formula & space group & case & functional & result & experiment \\
\hline
BBr$_7$S & Pc & - & r2SCAN+rVV10 & D$_{calc}$ 3.63 g/cm^3; energy above the convex hull of competing phases 29 meV per atom; atomisation energy per atom 2.44 eV atom⁻¹ & - \\
Be$_3$O$_{13}$P$_4$ & P4$_1$2$_1$2 & - & r²SCAN & D$_{calc}$ 2.41 g/cm^3; energy above the convex hull of competing phases 21 meV per atom; atomisation energy per atom 5.64 eV atom⁻¹ & - \\
Cl$_3$CrCs & C222$_1$ & - & r2SCAN+rVV10 & D$_{calc}$ 3.69 g/cm^3; atomisation energy per atom 3.58 eV atom⁻¹ & - \\
B$_2$Mo$_2$Ni & Immm & - & GGA-PBE & D$_{calc}$ 8.72 g/cm^3; energy above the convex hull of competing phases -21 meV per atom; atomisation energy per atom 6.47 eV atom⁻¹; N(E$_F$) 0.39 per eV per atom & density = 8.4 g/cm³ \\
Ti2Ta7O9 & C2/m & - & GGA-PBE & D$_{calc}$ 11.24 g/cm^3; energy above the convex hull of competing phases 45 meV per atom; atomisation energy per atom 7.42 eV atom⁻¹; N(E$_F$) 0.26 per eV per atom & - \\
CoF$_6$KNi & P4$_2$/mmc & - & r2SCAN+U & D$_{calc}$ 3.73 g/cm^3; energy above the convex hull of competing phases 44 meV per atom & - \\
AuNa$_2$P & Cmcm & - & GGA-PBE & D$_{calc}$ 5.15 g/cm^3; energy above the convex hull of competing phases -88 meV per atom; atomisation energy per atom 2.67 eV atom⁻¹ & - \\
MnSi$_3$Th & I4mm & - & r²SCAN & D$_{calc}$ 7.17 g/cm^3; energy above the convex hull of competing phases 60 meV per atom; atomisation energy per atom 5.08 eV atom⁻¹; N(E$_F$) 0.35 per eV per atom & - \\
AlMnO$_6$Sb$_2$ & P1 & - & r2SCAN+rVV10 & D$_{calc}$ 4.88 g/cm^3; energy above the convex hull of competing phases 36 meV per atom; atomisation energy per atom 5.06 eV atom⁻¹ & - \\
HgPd & P$\bar{4}$3m & spin-unpolarized & r²SCAN & D$_{calc}$ 13.31 g/cm^3; atomisation energy per atom 2.37 eV atom⁻¹; N(E$_F$) 0.344 per eV per atom & HgPd (potarite, P4/mmm): density = 15.03 g/cm³ (calculated from X-ray cell) \\
CaH$_3$Mn & Pm$\bar{3}$m & - & r²SCAN & D$_{calc}$ 3.32 g/cm^3; energy above the convex hull of competing phases 145 meV per atom; atomisation energy per atom 2.79 eV atom⁻¹; N(E$_F$) 0.46 per eV per atom & - \\
Cl$_7$IP$_2$ & P2$_1$ & - & r2SCAN+D4 & D$_{calc}$ 2.41 g/cm^3; energy above the convex hull of competing phases 85 meV per atom & - \\
Cl$_4$LiTi & C2 & - & r2SCAN+rVV10 & D$_{calc}$ 2.54 g/cm^3; atomisation energy per atom 3.96 eV atom⁻¹ & - \\
Co$_3$Ni$_2$Zn & P4/mmm & - & r²SCAN & D$_{calc}$ 9.05 g/cm^3; energy above the convex hull of competing phases 37 meV per atom; atomisation energy per atom 4.22 eV atom⁻¹; N(E$_F$) 0.57 per eV per atom & - \\
BeP$_4$Rh$_6$ & P$\bar{4}$3m & - & r²SCAN & D$_{calc}$ 7.80 g/cm^3; atomisation energy per atom 5.19 eV atom⁻¹; N(E$_F$) 0.40 per eV per atom & - \\
In$_2$P$_2$Pb & P6$_3$/mmc & - & r²SCAN & D$_{calc}$ 6.38 g/cm^3; energy above the convex hull of competing phases 124 meV per atom; atomisation energy per atom 3.06 eV atom⁻¹; N(E$_F$) 0.07 per eV per atom & - \\